We ran HISS on Cs₂MnSnTe₄ (Fddd) and found that its theoretical band gap is 1.41 eV.